A Cu substitutional on Si (Cu_Si) in 3C-silicon carbide (F4̄3m, #216) (3C polytype, charge 0, spin 3/2, about Td symmetry, nucleus: Si with 4 C at 1.88 to 1.89 Å, 5.34 Å from the atom with the most spin, mean of 12 alike) was studied in r²SCAN on HSE06 geometries, where its Voronoi spin population of the atom equals -0.001 electrons.
A complex of an Al substitutional on Mg and a Mg vacancy (Al_Mg–V_Mg) in B1 magnesium oxide (charge 0, spin 1/2, about Cs symmetry, nucleus: O with 6 Mg at 2.08 to 2.14 Å, 2.94 Å from the atom with the most spin, mean of 2 alike) was studied in r²SCAN on HSE06 geometries (remark: HSE06, which gave the structure, may spread the hole too far; its structure isn't quite that of the measured centre; in a test radical the isotropic part was over 25% off the all-electron value), where its isotropic part of the ¹⁷O hyperfine tensor equals -3.20 MHz and its ¹⁷O anisotropic hfi parameter (A∥ − a)/2 equals -5.18 MHz.
A Li substitutional on In (Li_In) in bixbyite indium(III) oxide (Ia3̄, #206) (charge 0, C2 symmetry, local vibrational mode: the 3rd highest of 3, in a phonon gap) was studied in PBEsol at r²SCAN's lattice (remark: its lab check passed, but had no case like this; may lie within the host's longitudinal optical band), where its harmonic wavenumber for a supercell of 80 lattice sites with single-k-point sampling equals 261 1/cm.
the elementary step CH₃OH* → CH₃* + OH* over Mo(110) at a (Cp) precoverage of 2.3 per nm² (cell cross-section 1.75 nm^2) was studied in harmonic transition-state theory on RPBE//rev-vdW-DF2, where its log10 of the reverse reaction rate per site in s⁻¹ at unit coverages and 300 °C equals -6.7.
Within rev-vdW-DF2, a stack of MoSe2, MoSe2 and WSe2 (bottom to top) in AbA BaB AbA stacking (sites lettered from the bottom, anions in capitals, strained to a common lattice) (remark: not checked against measurements; sensitive to the choice of valence shells) is found to have a binding energy per interface between layers of 23.01 meV Å⁻².
a Ga dangling bond (backed by two As and one O) with added F near the interface of Al2O3 on Ga-terminated GaAs(001) (0.7 Å below interface 1 on the GaAs side, top Al₂O₃/cation-terminated GaAs(001) interface) was studied in HISS (remark: one site in one model; the site was built around H, so may be tight; a lower structure may be missing; the passivant also bonds to other atoms; not checked against measurements), where its energy required to remove the F atom to a free neutral atom at fixed defect charge 0 equals 5.93 eV, its fluorine binding energy referenced to the free atom (Fermi energy at the GaAs valence-band maximum, positive if favourable) equals 4.53 eV, its binding energy relative to an isolated F atom with the Fermi level at midgap of GaAs (positive = bound) equals 5.34 eV and its binding energy with respect to free atomic fluorine for a Fermi level at the GaAs conduction-band edge (positive means favourable) equals 5.56 eV.
Within r²SCAN+rVV10, a CaTiO₃-based perovskite alloy with 2 Na on the Ca sublattice and 2 Ta on the Ti sublattice per 8 formula units (single SQS, zero stress, space group P1) (remark: not checked against measurements) is found to have an effective CN of Ca atoms of 7.7, a maximum displacement d_max of Ca from its ideal site of 0.32 Å, an average Ti–ligand bond length of 1.948 Å, a minimum bond length around Ti of 1.831 Å, an effective CN of Ti atoms of 5.8 and a maximum displacement d_max of Ti from its ideal site of 0.13 Å.
Within r²SCAN+rVV10, the band of the bend of GeH bonded to three Ge (4 modes per cell) beside the reacting site before the step B2H6(g) → BH3* + BH3(g) (at two bonded surface atoms (bare Ge and bare Ge)) on Ge(110) with adsorbed H covering the rest of the surface (supercell cross-section 1.4 nm²) (remark: not checked against measurements) is found to have an infrared band strength per cell for out-of-plane polarisation of 2.1 km/mol.
An Au substitutional on Zr (Au_Zr) in monoclinic zirconium dioxide (P2₁/c, #14) (charge +2, spin 1/2, about C1 symmetry, nucleus: Zr with 7 O at 2.03 to 2.28 Å, 2.17 Å from the atom with the most spin) was studied in HSE (remark: the isotropic part lacks core polarization), where its ⁹¹Zr anisotropic hyperfine coupling constant b (A∥ = a + 2b) equals -0.48 MHz.
An In atom (bonded to 5 O; 3.97 Å from the defect) (the lower in shift of 2 such) at an O vacancy holding one H (charge +1; as H on metal; the missing O was bonded to 3 In and 1 Zn; nearest metals In at 1.8 Å, In at 2.0 Å, Zn at 2.2 Å, In at 2.4 Å and In at 3.4 Å) in amorphous In-Zn oxide (In:Zn = 5:1) was studied in r²SCAN (remark: not checked against measurements; a learned potential made the glass; includes a lasting rearrangement of the glass; without the cell's charged background, about 0.2 eV higher per unit of positive charge; with the core hole its sign may differ), where its initial-state chemical shift of the In 1s binding energy from its mean in the defect-free film equals -0.22 eV and its initial-state In 1s core-level binding energy shift relative to the same atom in the defect-free structure equals 0.16 eV.
Within HISS, an O vacancy defect near the interface of an amorphous SiO₂ film with a β-Ga₂O₃(2̄01) substrate (5.8 Å into the amorphous SiO2 from interface 2, at a site bonded to 2 Si, Fermi level at the VBM of β-Ga2O3, against O2 molecules) (remark: one site in one model; not converged with the cell's size; not checked against measurements) is found to have a ΔEf, charge state +2 of -0.52 eV and a ΔEf, charge state +1 of 3.72 eV.
Within G0W0@ωB97X-D3(BJ)//ωB97X-D3(BJ), gaseous BCl2(hfac) (name: dichloro(hexafluoroacetylacetonato)borane) is found to have a vertical ionization energy from occupied level 13 (counted from the HOMO, degenerate levels as one) of 16.9 eV, a vertical ionization energy from occupied level 14 (counted from the HOMO, degenerate levels as one) of 17.7 eV, a vertical ionization energy from occupied level 15 (counted from the HOMO, degenerate levels as one) of 17.8 eV, a vertical ionization energy from occupied level 16 (counted from the HOMO, degenerate levels as one) of 18.5 eV and a vertical ionization energy from occupied level 17 (counted from the HOMO, degenerate levels as one) of 19.3 eV.
The recoil ejection of HfF from the surface of reconstructed clean monoclinic HfO₂(001) in which each replaced O then gave way to 2 F, at 2.8 per nm² (collective outward-normal kick to HfF including bridging ligands, 4 Hf-O, 1 Hf-F and 1 F-Hf surface bonds, Hf 1.21 Å below the highest atom, 1.06 nm² cell, 0 K) was studied in r²SCAN molecular dynamics (remark: not checked against measurements; may be off, as the trajectory didn't conserve energy well; the threshold for a recoil of one of its atoms alone could be quite different), where its recoil ejection threshold for Hf leaving as HfF₂O equals 20.7 eV.
Pca2₁ HfO₂ with Sr on 3.12% and Ta on 6.25% of the cation sites (mechanically free, single Hf₂₉Ta₂SrO₆₄ SQS, monodomain, long axis as 1, polarization as 3, sign of P taken from the fluorite reference) was studied in r²SCAN+rVV10 (remark: not checked against measurements), where its stiffness tensor element c44 equals 95 GPa, its stiffness tensor element c55 equals 95 GPa and its stiffness tensor element c66 equals 137 GPa.
A complex of a Be substitutional on Ga and interstitial H (Be_Ga–Hᵢ) in β-gallium(III) oxide (charge +1, spin 1/2, on the Ga site with 4 O at a mean 1.84 Å, about C1 symmetry, nucleus: Ga with 4 O at 1.81 to 1.93 Å, 1.93 Å from the atom with the most spin) was studied in HSE (remark: the isotropic part lacks core polarization), where its ⁶⁹Ga A-tensor eigenvalue of least magnitude equals -64.2 MHz, its middle principal value of A(⁶⁹Ga) by magnitude equals -66.3 MHz and its largest-magnitude principal value of the ⁶⁹Ga hyperfine tensor equals -68.7 MHz.
Within harmonic transition-state theory on optB88-vdW//rev-vdW-DF2, the reaction NH* + O* → OH* + N* on Si/Ti-terminated Ti5Si3(0001) (remark: the same calculation in rev-vdW-DF2 missed its lab check on barriers; the program warned about an electronic state; an adsorbed atom has sunk below the surface; a much lower path may exist) is found to have a base-10 logarithm of the per-site forward rate constant in s⁻¹ at 200 °C and unit coverages of -23.2, a base-10 logarithm of the per-site forward rate constant in s⁻¹ at 300 °C and unit coverages of -17.0, a base-10 logarithm of the per-site forward rate constant in s⁻¹ at 400 °C and unit coverages of -12.5 and a log10 of the reverse reaction rate per site in s⁻¹ at unit coverages and 300 °C of -19.2.
gaseous ZrPh(OMe)3 (name: trimethoxo(phenyl)zirconium) was studied in ωB97M-V without VV10//ωB97X-D3(BJ) (remark: not checked against measurements), where its mean static electronic polarisability equals 25.1 Å3.
AlN(101̄0) with one NH₂ on each top Al and one H on each top N, after 4.3 NH₂ per nm² are replaced by Br (0.93 nm^2 surface supercell) was studied in rev-vdW-DF2//r²SCAN+rVV10, where its vacuum-level shift ΔE_vac from the unmodified surface, with the slab-interior potential as reference equals 0.78 eV.
Within r²SCAN+rVV10, the etch step (*Si)2(*SiCl)SiCl + Br(g) → Si-Br-Si, with the radical bridging the two atoms whose bond has parted (Br• breaking the Si-Si dimer bond) on Si(100)-(2×1), with one Cl on each dimer atom (1.18 nm² cell) (remark: this method missed its lab check on barriers; a barrierless path may exist; other bonds change too; semilocal DFT tends to lower or remove radicals' barriers; the path was followed in a higher electronic state; the saddle covers only part of the step; without the halogen atom's spin-orbit coupling) is found to have a transition-state energy relative to the separated reactants of -0.11 eV.
the aqueous HF + W(O)₂(OH)(NHW(O)₂(OH)) reaction that gives W(O)₂(OH)(NH₂) + W(O)₂F(OH) (1 M in pure H2O, no dissociation, no explicit solvent waters) was studied in ωB97M-V/C-PCM//B3LYP-D4 (remark: checked against only a few measurements), where its change in Gibbs energy on reaction at 25 °C equals -56.6 kJ/mol.
Within ωB97M-V//ωB97X-D3(BJ), gaseous RhCp(vtms)(CO) (name: carbonyl(cyclopentadienyl)(vinyltrimethylsilane)rhodium) (remark: not checked against measurements) is found to have an IE_v of 7.39 eV, an adiabatic ionization energy of 6.76 eV, an adiabatic electron affinity of 0.33 eV and a vertical photodetachment energy of the anion of 1.14 eV.
O-site C with added H close to the a-HfO₂/a-InGa₃Zn₂O₈ interface (within non-crystalline InGa₃Zn₂O₈, 1.9 Å from interface no. 1) was studied in r²SCAN (remark: one site in one model; one charge is only metastable; the glass itself may hold the carrier; the passivant doesn't stay bonded at the defect; includes a wider rearrangement of the stack; its depth differs with its charge; the same calculation in HSE06 missed its lab check), where its thermodynamic charge-state transition energy (+5/-1) measured from the valence band top of amorphous InGa₃Zn₂O₈ equals 2.28 eV.
the gas-phase reaction RuCl₂(CO)₃ + N₂H₄ → Ru(NH₂NH)Cl(CO)₃ + HCl was studied in PW6B95-D3(BJ)//ωB97X-D3(BJ) (remark: the same calculation in ωB97M-V missed its lab check on activation energies), where its H(TS) − ΣH(isolated starting reactants) at 298 K for step 2 of 2 on the singlet path equals -47.0 kJ/mol.
Within PBEsol on r²SCAN geometries, a La substitutional on Os (La_Os) in intermetallic OsAl (Pm3̄m, #221) (remark: not checked against measurements) is found to have a solution energy of La relative to bulk La and bulk Os of 2.78 eV.